Computed values

According to DD-RSH-CAM, tetragonal Cs2O8IBr (space group I-4m2) (+1% equibiaxial strain in (001)) has a calculated direct gap Eg,dir of 8.202 eV.